Simulation summary

Compound  Symmetry  System  Functional  Remark  Result
AlInPSb  Pmm2  neutral antimony-on-phosphorus antisite defect (site 2 of 3), vs. pure elements, 24 atoms/cell  PBEsol  -  formation energy 0.71 eV
Al$_{5}$Co$_{2}$Rh$_{3}$  P2/m  -  PBEsol  -  density of states within about 0.4 eV of the Fermi level 0.393 states/eV per atom
Sr2SbSnAs  P-1  Si substituting for As, 1 in 6  PBEsol  doubtful: the moment doesn't fit the electron count, so bands are partly filled on this k-mesh  net spin moment of the cell 0.670 μB; largest spin moment on one atom 0.121 μB
ScSbSe3  P21/m  sheet, 1 layer  HSE06+D3  -  mean distance to the nearest neighbour 2.668 Å; height between the outermost atoms 6.605 Å; lattice constant a 3.881 Å; lattice constant b 6.982 Å
Hf3Zr2TaN6  P3m1  S substituting for N (site 5 of 6), 1 in 24  r2SCAN  -  density of states within about 0.4 eV of the Fermi level 0.269 states/eV per atom
Ti4Au4AlIn3  Imm2  -  r2SCAN  -  density 10.44 g/cm³; mean distance to the nearest neighbour 2.715 Å; lattice constant a 4.592 Å; lattice constant b 11.72 Å; lattice constant c 7.985 Å; mean distance from Al to its 11 nearest neighbours 2.849 Å
ZnCd$_{3}$Se$_{3}$Te  Cm  (010) surface plane, t$_{film}$ = 4.3 Å  HISS  -  calculated smallest direct gap 3.443 eV
Sc4PSe2S  P2/m  neutral P-on-Se antisite (site 1 of 2), 32-atom cell  r2SCAN+SOC  -  density of states within about 0.4 eV of the Fermi level 0.443 states/eV per atom
ZrHf$_{2}$C$_{3}$  I4/mmm  -  optB88-vdW  -  density of states within about 0.2 eV of the Fermi level 0.133 states/eV per atom
VTi$_{2}$Ge$_{2}$  P4/mbm  (101) surface plane, t$_{film}$ = 10.8 Å  rev-vdW-DF2  -  work function 3.96 eV
CrWNb$_{2}$C$_{2}$  P4mm  -  PBEsol  -  density of states within about 0.2 eV of the Fermi level 0.534 states/eV per atom; shear modulus (Hill average) 164.5 GPa; Young's modulus (Hill average) 415.6 GPa; elastic constant C11 489.5 GPa; elastic constant C12 219.0 GPa; elastic constant C13 170.8 GPa
W2NiIr3Co2  Pm  -  MACE-MPA-0 (machine-learned potential)  -  bulk modulus 332 GPa
NbHf$_{2}$Te$_{6}$  -  neutral tellurium-site vacancy (next to 1 Hf and 2 Nb) in a sheet, calculated in a cell of 27 atoms  PBEsol  doubtful: the result may have an error that comes from the set-up or the analysis  work function 4.64 eV
Cu$_{2}$Pd$_{2}$Ba$_{3}$  C2/m  -  PBEsol  -  volume 26.8 Å³ per atom
TiAs  P213  (001) surface, 12.5 Å film  LDA  doubtful: it includes the strain energy of another functional's geometry  surface energy 1.51 J/m²
ordered Sn$_{0.25}$Si$_{0.25}$Ge$_{0.5}$  Imm2  (110) surface plane, 11.8 Å slab, dangling bonds saturated with H  HSE06  -  calculated smallest direct gap 1.777 eV
BaPdGeSi2  I4mm  (100) surface plane, film thickness 4.4 Å  LDA  -  work function 3.76 eV
MoVSe2Te2  P3m1  -  PBEsol+DMFT  -  largest lasting moment of a d shell in the paramagnet 0.704 μB; largest instantaneous moment of a d shell 1.956 μB
CuZnS$_{2}$  P$\bar{4}$m2  -  PBEsol  -  bulk modulus 86 GPa
Cu$_{5}$Sc$_{5}$O$_{13}$  P1  silver replacing copper (site 5 of 5), substitution level 1/10  AK13  -  net spin moment of the cell 4.001 μB; largest spin moment on one atom 0.557 μB
AuZr  P4/nmm  (110) surface plane, t$_{film}$ = 12.4 Å  SevenNet-0 (machine-learned potential)  -  surface energy 1.13 J/m²
Bi$_{2}$SrO$_{6}$  P6$_{3}$/mcm  neutral oxygen-site vacancy, calculated in a cell of 36 atoms  PBEsol  -  calculated gap between filled and empty levels 0.186 eV
V2Ru3  I4/mmm  Zr substituting for V, 1 in 10  HSE06  -  substitution energy 0.24 eV
GaCo$_{3}$  -  (100)-cut slab, roughly 7 Å in thickness, outermost Ga sites occupied by Al  r2SCAN  doubtful  work function 4.49 eV
SrHfPd2  P4/mmm  neutral Pd vacancy, 32-atom cell  r2SCAN  -  mean outward shift of the defect site's first shell of neighbours -0.039 Å; largest shift of a host atom 0.178 Å
NaCsPH  P3m1  calcium replacing sodium, substitution level 1/9  r2SCAN  -  lattice constant a 5.077 Å; lattice constant c 5.031 Å; mean distance from the doped site to its 6 nearest neighbours 2.795 Å; change in volume per atom 1.897 %
UNI  P4/nmm  2D form, N = 2 layers  HISS  -  ionization energy 5.73 eV
Cu$_{5}$Rh$_{3}$  R$\bar{3}$m  neutral rhodium-on-copper antisite defect (site 2 of 3), Cu-rich limit, 32-atom supercell  r2SCAN  -  formation energy -0.16 eV
Cu$_{2}$CaSrP$_{2}$  P$\bar{3}$m1  neutral calcium-site vacancy, vs. pure elements, 24 atoms/cell  r2SCAN  -  formation energy 3.77 eV
Co$_{4}$IrAl  F$\bar{4}$3m  -  PBEsol  -  magnetic moment 1.12 μB per atom
Al$_{4}$GaInSe$_{6}$  Cm  -  HSE06+D3  -  calculated band gap 2.40 eV
FeB-type LaSi  -  (001) surface plane, t$_{film}$ = 9.0 Å  PBEsol  -  work function 3.29 eV